Calculated properties

compound  system  method  remark  core-level Cl 2p3/2 binding energy (from the vacuum level of the adsorbate-free surface, calibrated to one measured line) [eV]
bare Si0.5Ge0.5(100), with buckled dimers (p(2×2))  Cl atom (in Cl5Si2; bonded to Si; Cl-Si 2.10 Å) of reacted Si2Cl6 (split into Cl5Si2 (on Ge) and Cl (on Si)), coverage 0.82 per nm²  r2SCAN ΔSCF on r2SCAN+rVV10 geometries  its lab check passed, but had no case like this; one random arrangement of the alloy; other products may be lower  205.22